Computed values

PBEsol run on Pb5SSe3Te in I4mm, (100) facet, 6.5 Å film finished: valence band maximum below the vacuum level = 4.47 eV
HSE12 run on ScKO2 in P63/mmc, (11-20) facet, 6.4 Å film finished: valence band maximum below the vacuum level = 4.71 eV
vdW-DF-C09 run on SnW2S5Te in Cm, atomically thin sheet, 2 layers (remark: doubtful) finished: valence band maximum below the vacuum level = 5.78 eV
r²SCAN+SOC run on SnHfS3Se in Imm2, (110) facet, 10.4 Å film finished: valence band maximum below the vacuum level = 6.24 eV
rVV10 run on Sn2ZnO3 in Pmmn, sheet, 2 layers finished: valence band maximum below the vacuum level = 4.62 eV
HSE06 run on InLiK2As2 in Cmce, (110) facet, 9.9 Å film finished: valence band maximum below the vacuum level = 3.84 eV
r2SCAN run on Mo2STe3 in C2/m, sheet, 4 layers finished: valence band maximum below the vacuum level = 4.47 eV
HLE17 run on AgAt (silver astatide) in F-43m, (110) facet, 14.1 Å film (remark: doubtful: the cells may differ in a second way, such as a distortion that only some of them made, so their differences needn't come from the stated change) finished: valence band maximum below the vacuum level = 7.22 eV
HSE06 run on Cd3Mg2S3Se2 in Imm2, (100) facet, 8.3 Å film finished: valence band maximum below the vacuum level = 6.47 eV
HSE06 run on Ga2Te5 (digallium pentatelluride) in I4/m, (101) facet, 5.1 Å film finished: valence band maximum below the vacuum level = 5.76 eV
HSE06 run on perovskite gadolinium chromite, (001) facet, 10.5 Å film (remark: not the ground state) finished: valence band maximum below the vacuum level = 5.67 eV
HISS run on CoMgO3 in R-3, (10-11) facet, 8.1 Å film finished: valence band maximum below the vacuum level = 7.00 eV